First-principles data

According to G0W0@ωB97X-D3(BJ)//ωB97X-D3(BJ), gaseous NFCl2 (name: dichlorofluoroamine) (remark: not checked against measurements) has an E_B of occupied level 10 (numbered from the HOMO, degenerate levels grouped) of 23.4 eV, an E_B of occupied level 11 (numbered from the HOMO, degenerate levels grouped) of 26.9 eV, an E_B of occupied level 12 (numbered from the HOMO, degenerate levels grouped) of 30.2 eV and an E_B of occupied level 13 (numbered from the HOMO, degenerate levels grouped) of 39.2 eV. According to G0W0@ωB97X-D3(BJ)//ωB97X-D3(BJ), gaseous AsH2(NMe2) (name: (dimethylamino)arsine) (remark: not checked against measurements) has an E_B of occupied level 10 (numbered from the HOMO, degenerate levels grouped) of 21.3 eV, an E_B of occupied level 11 (numbered from the HOMO, degenerate levels grouped) of 23.0 eV and an E_B of occupied level 12 (numbered from the HOMO, degenerate levels grouped) of 27.9 eV.